{"compound": "RbNiI3", "space_group": "P63/mmc, #194", "method": "r2SCAN+U+rVV10", "conduction-band density-of-states effective mass [m₀]": 6.9, "effective density of states in the conduction band at 300 K [cm^-3]": 4.5e+20, "ΔE to next CB (same spin) [eV]": 0.00, "hole effective mass mp* [m₀]": 0.99, "density of states effective mass of holes [m₀]": 0.92, "valence-band effective DOS at 300 K [cm^-3]": 2.2e+19}
{"compound": "NaMgGaF6", "space_group": "P-31c", "method": "r2SCAN meta-GGA", "conduction-band density-of-states effective mass [m₀]": 0.60, "effective density of states in the conduction band at 300 K [cm^-3]": 1.2e+19, "energy separation between the two lowest conduction bands [eV]": 1.10, "hole effective mass mp* [m₀]": 19, "density of states effective mass of holes [m₀]": 28, "valence-band effective DOS at 300 K [cm^-3]": 3.7e+21}
{"compound": "PtAuCl4", "space_group": "P-1, #2", "method": "r2SCAN+rVV10", "conduction-band density-of-states effective mass [m₀]": 6.8, "effective density of states in the conduction band at 300 K [cm^-3]": 4.4e+20, "ΔE to next CB (same spin) [eV]": 0.97, "hole effective mass mp* [m₀]": 1.3, "density of states effective mass of holes [m₀]": 3.8, "valence-band effective DOS at 300 K [cm^-3]": 1.8e+20}
{"compound": "C18H14Cl2N2Zn", "space_group": "P-1, #2", "method": "r2SCAN+rVV10", "conduction-band density-of-states effective mass [m₀]": 7.3, "effective density of states in the conduction band at 300 K [cm^-3]": 4.9e+20, "energy separation between the two lowest conduction bands [eV]": 0.00, "hole effective mass mp* [m₀]": 10, "density of states effective mass of holes [m₀]": 8.7, "valence-band effective DOS at 300 K [cm^-3]": 6.4e+20}